Calculated properties

ScAlN₂ (R3̄m), at a pressure of 16 GPa | HSE06 | calculated minimum direct energy gap: 3.788 eV